monoclinic Sr2AlH7 (C2/c, No. 15) / r2SCAN / lattice thermal conductivity in its best direction at 300 K by the Boltzmann equation in r2SCAN: 3.85 W/(m K)